{"compound": "orthorhombic Y3AuO", "space_group": "Cmcm", "method": "r2SCAN", "real relative permittivity (n² − k²) at 633 nm": -2.8, "imaginary part of the dielectric function at 633 nm": 14}
{"compound": "orthorhombic Cu2Al", "space_group": "Cmcm", "method": "r2SCAN", "real relative permittivity (n² − k²) at 633 nm": -1.5, "imaginary part of the dielectric function at 633 nm": 10}
{"compound": "Nb5Si4", "space_group": "P63/mcm", "method": "r2SCAN", "real relative permittivity (n² − k²) at 633 nm": -1.7, "imaginary part of the dielectric function at 633 nm": 20}
{"compound": "rhombohedral Li6Pt2Cu", "space_group": "R-3m", "method": "r2SCAN", "real relative permittivity (n² − k²) at 633 nm": -3.9, "imaginary part of the dielectric function at 633 nm": 7.7}
{"compound": "tetragonal CaMg4Ge3", "space_group": "P4/mmm", "method": "r2SCAN", "real relative permittivity (n² − k²) at 633 nm": 21, "imaginary part of the dielectric function at 633 nm": 16}
{"compound": "Sc4SnC2Sb", "space_group": "P-6m2", "method": "r2SCAN", "real relative permittivity (n² − k²) at 633 nm": -0.25, "imaginary part of the dielectric function at 633 nm": 17}
{"compound": "trigonal LiTiTe2", "space_group": "P-3m1", "method": "r2SCAN", "real relative permittivity (n² − k²) at 633 nm": 10, "imaginary part of the dielectric function at 633 nm": 6.2}
{"compound": "Ca2MgIr4P3", "space_group": "P-4m2", "method": "r2SCAN", "real relative permittivity (n² − k²) at 633 nm": 1.9, "imaginary part of the dielectric function at 633 nm": 18}